Calculated properties

Formula & Space group & System & Method & Remark & Result \\
\hline
Ca2Y3LuO8 & Cm & - & MACE-MPA-0 (machine-learned potential) & - & mean atomic volume 14.2 Å³ per atom \\
C1 Rh1 V2(11$\bar{2}$0) & P6$_3$/mmc & 7.1 Å thick layer & HSE06 hybrid DFT & doubtful: it includes the strain energy of another functional's geometry & γ$_{surf}$ 2.97 J/m2 \\
Ca1 Ir4 Si4 Zr1 & P4/mmm & Ge-for-Si substitution ($\mathrm{Ge_{Si}}$) (site 2 of 2), 1 out of 16 & PET-MAD-S 1.6 (machine-learned potential) & - & ΔE$_{sub}$ 0.69 eV \\
Sc8Si3Te4Se & R-3m & neutral Si interstitial, 32-atom cell, from the pure elements & r2SCAN+D3(BJ)-ATM & doubtful: it includes the strain energy of another functional's geometry & formation energy E$_f$ 2.58 eV \\
B1 La2 Pd6 Sn1 & C2/m & neutral La-on-Pd antisite ($\mathrm{La_{Pd}}$), supercell of 30 atoms & r2SCAN meta-GGA & - & DOS near E$_F$ (about ±0.4 eV) 0.412 states/eV per atom \\
Au4 Hf2 Sn4 Zr1 & Fmm2 & Bi-for-Sn substitution ($\mathrm{Bi_{Sn}}$) (site 1 of 2), 1 out of 12 & HSE06 hybrid DFT & doubtful: it includes the strain energy of another functional's geometry & ΔE$_{sub}$ 1.01 eV \\
S4 Te4 V1 W3 & P3m1 & Se-for-Te substitution ($\mathrm{Se_{Te}}$) (site 2 of 4), 1 out of 16 & r2SCAN+rVV10 & - & DOS near E$_F$ (about ±0.4 eV) 0.147 states/eV per atom; spin polarization ratio near the Fermi energy -29.46 %; net spin magnetization integrated over the cell 3.824 Bohr magnetons; highest spin magnetic moment among all atomic sites 0.991 Bohr magnetons \\
Li6 Nb1 O8 Ta1 & Pm & - & DFT (PBEsol) & - & average nearest-neighbor distance around Nb (CN = 4) 1.855 angstrom; average nearest-neighbor distance around Ta (CN = 4) 1.863 angstrom \\
Ge3 Se4(110) & C2/m & 10.7 Å thick layer & HSE06 hybrid DFT & - & calculated E$_{gap}$ 0.00 eV \\
Ta19VMo12 & I4mm & - & MS-PBEl & - & DOS near E$_F$ (about ±0.4 eV) 0.890 states/eV per atom \\
Bi2 O6 Pb1 & P$\bar{3}$1m & - & optB88-vdW & - & formation enthalpy -0.99 eV atom⁻¹ \\
TaCrAlC & P-6m2 & neutral Al vacancy (next to 6 Al and 6 Ta), 32-atom cell & r2SCAN meta-GGA & - & DOS near E$_F$ (about ±0.4 eV) 0.443 states/eV per atom; spin polarization ratio near the Fermi energy 17.19 %; highest spin magnetic moment among all atomic sites 1.991 Bohr magnetons \\
Ga1 Ir3 Y2(10$\bar{1}$0) & P6$_3$/mmc & 4.7 Å thick layer & r2SCAN meta-GGA & - & DOS near E$_F$ (about ±0.2 eV) 0.831 states/eV per atom \\
Ag2 In3(100) & C2/m & 4.5 Å thick layer & MACE-MPA-0 (machine-learned potential) & - & γ$_{surf}$ 0.43 J/m2 \\
Cu2 Ho1 Si2 & I4/mmm & neutral Ho-site vacancy ($\mathrm{V_{Ho}}$), 25 atoms per supercell, pure elements as reference & PET-OMat-S (machine-learned potential) & - & formation energy E$_f$ 4.03 eV \\
Ge1 O6 Pd2 & - & 2D form & HISS & - & conduction band minimum below the vacuum level 6.02 eV \\
Ga1 Ni3 Te2 & - & 2D form & HSE06 hybrid DFT & doubtful & work function Φ 4.51 eV \\
C1 Ga1 Zr2 & R3m & Ge-for-Ga substitution ($\mathrm{Ge_{Ga}}$), 1 out of 7 & HSE06 hybrid DFT & - & ΔE$_{sub}$ -0.36 eV \\
HfZr2Ag & P4/mmm & (110) surface, 8.9 Å film & r2SCAN meta-GGA & - & work function Φ 3.86 eV \\
Cd5 Se3 Te2 & R3m & - & SOGGA & doubtful: it includes the strain energy of another functional's geometry & formation enthalpy -0.42 eV atom⁻¹ \\
Ca1 Cu2 In1(001) & Pmma & 14.3 Å thick layer & PET-OMat-S (machine-learned potential) & - & γ$_{surf}$ 0.56 J/m2 \\
Fe1 P1 Re1(010) & Pnma & 7.5 Å thick layer & TM & - & net magnetic moment μ 0.27 μ_B/atom \\
Co3 Fe2 & - & (0001) slab, thickness ≈ 8 Å, indexed as {111} in the underlying cubic cell, Pd substituted for the outermost Co & DFT (PBEsol) & - & net magnetic moment μ 1.86 μ_B/atom \\
As4 Cu2 Sr3 Zn2 & P$\bar{3}$m1 & neutral As-site vacancy ($\mathrm{V_{As}}$) (4-fold site), 33 atoms per supercell, pure elements as reference & PET-MAD-S 1.6 (machine-learned potential) & - & formation energy E$_f$ 3.07 eV \\